DFT results

When 15R-SiC (biaxial ε_∥ = +1.2%, (0001) plane) is calculated with GFN1-xTB (tight binding), the electron effective mass is 0.56 mₑ. Experimentally, unstrained SiC (15R, R3m) has an electron mass of 1 m_e.
When NbScSr₂O₆ in #87 is calculated with LAK (remark: doubtful), the electron effective mass is 0.83 mₑ.